When the band of the antisymmetric In-O stretch of OH bonded to In (one mode per cell) at the reacting site before the step In-O-H* + HfCl4 → In-O-HfCl3* + HCl (earlier: InMe3 binds at O-H and loses Me as CH4, then H2O replaces the grafted group's Me with OH, releasing CH4 (twice)) on α-cristobalite SiO2(101) with 4.9 single silanols per nm² (1.6 nm² cell) is calculated with PBEsol (remark: such values missed their lab check in r2SCAN+rVV10), the harmonic normal-mode frequency is 560 1/cm.